Calculated properties

ScGaN2 (Fd-3m) by LAK (remark: doubtful: it includes the strain energy of another functional's geometry) -> energy relative to the R-3m ordering 3.178 meV atom⁻¹
Sr2F3Cl (R3m), under an applied pressure of 2 GPa by PBE -> V/N 19.8 A^3/atom
Al7N4P3 (R3m) by PBE -> DOS near EF (about ±0.4 eV) 0.106 states/eV per atom
NaBi2 (Fd-3m) by r2SCAN+rVV10 -> formation energy per atom -0.13 eV/atom
TaTi3Si4 (Pmmm), (100)-plane biaxial strain: -0.5% by PBE -> DOS near EF (about ±0.2 eV) 0.611 states/eV per atom, strain energy Es 0.572 meV atom⁻¹, average in-plane stress (tensile positive) -1.067 GPa
Cr2IBr5, freestanding sheet, ε_biax = +2% in plane by PBEsol (remark: doubtful) -> ionisation energy 6.11 eV
BiSbSe2Te, freestanding sheet, ε_biax = +1% in plane by PBE0@PBE -> calculated lowest direct bandgap 2.184 eV
ScGa2N3 (P3m1) by PET-OMat-S (machine-learned potential) -> formation energy per atom -0.84 eV/atom
GeBi2Te4, sheet by HSE06@PBE (remark: doubtful) -> CBM depth below vacuum 4.13 eV
Ag5CuSn2 (Pmm2), -1% [010] uniaxial strain by r2SCAN+D3(BJ) -> DOS near EF (about ±0.2 eV) 0.264 states/eV per atom
Ti2NbN3 (P-3m1), -0.5% biaxial strain in the (0001) plane by PBE -> V/N 9.9 A^3/atom
Bi3SbTe6 (Cm), -1% biaxial strain in the (100) plane by PBE+D3(BJ) -> strain energy Es 1.363 meV atom⁻¹, average in-plane stress (tensile positive) -0.665 GPa
Sn5Ge3 (Cm), ordering with Cm symmetry, 38% of pairs unlike by WC+SOC -> DOS near EF (about ±0.2 eV) 0.122 states/eV per atom
Ga8Se5S3 (P3m1), (0001)-plane biaxial strain: -1.5% by PBE+D3(BJ) -> calculated lowest direct bandgap 1.206 eV
TiSnF8, freestanding sheet by HSEsol -> calculated energy band gap 6.06 eV
orthorhombic SiS2 by rev-vdW-DF2 -> calculated lowest direct bandgap 2.927 eV
ZrWN2 (P-6m2), under an applied pressure of 4 GPa by SCAN -> calculated energy band gap 0.00 eV
GaB3N2As2 (Pmm2), under an applied pressure of 4 GPa by rev-vdW-DF2 -> V/N 12.9 A^3/atom
CuAsTe2 (P-4m2) by PBE -> DOS near EF (about ±0.2 eV) 0.294 states/eV per atom, Fermi velocity averaged over the Fermi surface 4.042 10⁵ m/s
Ge5Si (P-3m1), -3% biaxial strain in the (0001) plane, other dimensions held by r2SCAN -> strain energy Es 28.86 meV atom⁻¹, average in-plane stress (tensile positive) -7.128 GPa
PdNiSi2 (Pmn21), lattice fixed to that of PdNiGe2 by PBEsol -> calculated energy band gap 0.00 eV
IrInP (F-43m) by PET-MAD-S 1.6 (machine-learned potential) -> formation energy per atom -0.11 eV/atom
fluorite-type MgH2 by PBE -> DOS near EF (about ±0.2 eV) 0.075 states/eV per atom, E − E_rutile 110.9 meV atom⁻¹
Ni6SiS2 (I4mm) by PBE -> V/N 12.4 A^3/atom